First-principles data

formula & symmetry & case & method & remark & result \\
\hline
GeSi$_2$N$_4$ & Pm, monoclinic & point defect $\mathrm{Al_{Si}}$ (site 1 of 4), 1 in 12 & PBE+D3(BJ) & doubtful & net spin moment of the cell 0.000 μB; largest spin moment on one atom 0.000 μB \\
CsCl-type CsI & Pm-3m & neutral I vacancy, 32-atom cell & HSE06 & doubtful & net spin moment of the cell 1 μB \\
gallium aluminum oxide GaAlO$_3$ & R32, rhombohedral & point defect $\mathrm{F_{O}}$ (site 2 of 2), 16.7% F & PBEsol & doubtful & net spin moment of the cell 0.292 μB; largest spin moment on one atom 0.128 μB \\
Al$_4$PN$_3$ & P$\bar{4}$3m, cubic & neutral point defect $\mathrm{Al_{i}}$, 32-atom cell & PBE & doubtful & net spin moment of the cell 0.161 μB; largest spin moment on one atom 0.007 μB \\
4H-barium manganese trioxide & - & neutral point defect $\mathrm{V_{Ba}}$ (site 1 of 2), 40-atom cell & BLYP & not the ground state & net spin moment of the cell 22 μB; largest spin moment on one atom 2.582 μB \\
ordered Sc$_{0.75}$In$_{0.25}$N & Pm$\bar{3}$m, cubic & neutral point defect $\mathrm{V_{In}}$, 32-atom cell & PBE & doubtful & net spin moment of the cell 0.333 μB; largest spin moment on one atom 0.043 μB \\
ordered Cd$_{0.5}$Zn$_{0.5}$Te & R3m, rhombohedral & neutral point defect $\mathrm{V_{Cd}}$, 28-atom cell & PBE+D3(BJ) & doubtful: the moment doesn't fit the electron count, so bands are partly filled on this k-mesh & net spin moment of the cell 0.530 μB; largest spin moment on one atom 0.111 μB \\
zinc germanium dinitride & P3m1, trigonal & point defect $\mathrm{Fe_{Ge}}$, 1 in 9 & r2SCAN+rVV10 & doubtful: the moment doesn't fit the electron count, so bands are partly filled on this k-mesh & net spin moment of the cell 4.26 μB; largest spin moment on one atom 3.351 μB \\
ordered AlP$_{0.5}$As$_{0.5}$ & P3m1, trigonal & neutral point defect $\mathrm{H_{i}}$, 36-atom cell & HSEsol & doubtful & net spin moment of the cell 1 μB \\
barium tin tetrafluoride & P4/nmm, tetragonal & point defect $\mathrm{Bi_{Sn}}$, 1 in 4 & LDA & doubtful & net spin moment of the cell 0.333 μB; largest spin moment on one atom 0.093 μB \\
lanthanum yttrium scandium oxide LaYSc$_2$O$_6$ & R3, rhombohedral & neutral point defect $\mathrm{V_{Sc}}$ (site 1 of 2), 30-atom cell & revPBE & - & net spin moment of the cell 3 μB; largest spin moment on one atom 0.534 μB \\
magnesium gallium aluminum oxide Mg$_3$GaAlO$_6$ & R3m, rhombohedral & point defect $\mathrm{Cl_{O}}$ (site 4 of 6), 1 in 24 & r2SCAN & doubtful & net spin moment of the cell 0.125 μB; largest spin moment on one atom 0.011 μB \\